r2SCAN gives interstitial fluorine in amorphous indium gallium oxide (In:Ga = 1:1) (averaged across sites, EF at the CBM, relative to half the F2 energy) (remark: a learned potential made the glass; not checked against measurements) a defect formation energy, q = -1 of -3.06 eV.

r2SCAN gives interstitial Cl in amorphous InGaZnO4 (at a site where it rests at charge -1 as a chloride ion, with Cl bonded to Zn at 2.39 Å, In at 2.70 Å, Zn at 2.71 Å, In at 2.83 Å, Fermi level at the conduction band minimum, against ½Cl2) (remark: a learned potential made the glass; not checked against measurements; one site in one model; includes a lasting rearrangement of the glass) a defect formation energy, q = -1 of -0.87 eV.

optB88-vdW//rev-vdW-DF2 predicts that CCC adsorbed on the Al/Sc termination of Al3Sc(111) (remark: the same calculation in rev-vdW-DF2 missed its lab check) has a formation energy relative to CH4(g) and H2(g) of 4.82 eV.

optB88-vdW//rev-vdW-DF2 gives CHC(O)CO* on Cu(111) (remark: the same calculation in rev-vdW-DF2 missed its lab check) a formation energy taking CH4(g), H2O(g) and H2(g) as reference states of 6.15 eV.

HSE06 (relaxed in HSE06) gives interstitial fluorine in amorphous indium gallium oxide (In:Ga = 1:2) (site occupied as fluoride at defect charge -1, F shared by two Ga cations 1.87 and 2.00 Å away, electron chemical potential at the CBM, ½F2 reference state) (remark: a learned potential made the glass; not checked against measurements; one site in one model) a defect formation energy, q = -1 of -2.63 eV.

RPBE//rev-vdW-DF2 gives BO adsorbed on Mo(111) (remark: the same calculation in rev-vdW-DF2 missed its lab check) a formation energy taking BH3(g), H2O(g) and H2(g) as reference states of -2.28 eV.

RPBE//rev-vdW-DF2 gives CH2COH* on Rh(111) (remark: the same calculation in rev-vdW-DF2 missed its lab check) a formation energy taking CH4(g), H2O(g) and H2(g) as reference states of 2.97 eV.

optB88-vdW//rev-vdW-DF2 predicts that Si2 adsorbed on Si-terminated NbSi2(10-12) (remark: the same calculation in rev-vdW-DF2 missed its lab check) has a formation energy relative to SiH4(g) and H2(g) of -0.82 eV.

RPBE//rev-vdW-DF2 predicts that SiHCl adsorbed on Si-terminated TiSi(210) (axes b < c < a) (remark: the same calculation in rev-vdW-DF2 missed its lab check) has a formation energy taking SiH4(g), HCl(g) and H2(g) as reference states of -0.89 eV.

r2SCAN+rVV10//rev-vdW-DF2 predicts that surface-bound Ta(CO) on aluminum-terminated Al3Ta(110) (remark: the same calculation in rev-vdW-DF2 missed its lab check) has a formation energy taking Ta(s), CH4(g), H2O(g) and H2(g) as the reference states of 3.10 eV.

r2SCAN predicts that a single F-for-O substitution in an amorphous oxide with cation composition In:Ga:Zn = 3:1:2 (O site, original bond lengths Zn–O 1.98 Å, Ga–O 2.01 Å, In–O 2.08 and 2.18 Å, EF at the CBM, referenced to ½F2 and ½O2) (remark: a learned potential made the glass; not checked against measurements; one site in one model; may include the glass's own relaxation; in a larger cell the conduction band may take its electrons) has a defect formation energy, q = -1 of 0.65 eV.

r2SCAN+rVV10//rev-vdW-DF2 predicts that cyclo[CH(Si)CHCHCHCH] adsorbed on Si-terminated CoSi2(111) (remark: the same calculation in rev-vdW-DF2 missed its lab check) has a formation energy taking SiH4(g), CH4(g) and H2(g) as reference states of 5.38 eV.